Simulation summary

According to r2SCAN meta-GGA, AmClF (P4/nmm) has an average Bader volume of Am of 20.8 Å^3, an average Bader volume of Cl of 25.9 Å^3 and an average Bader volume of F of 12.3 Å^3. At the r2SCAN+rVV10 level, CuAs7PS7Cl (P21/c) shows an average Bader volume of Cu of 14.0 Å^3, an average Bader volume of As of 24.6 Å^3, an average Bader volume of P of 14.8 Å^3, an average Bader volume of S of 28.3 Å^3 and an average Bader volume of Cl of 26.7 Å^3.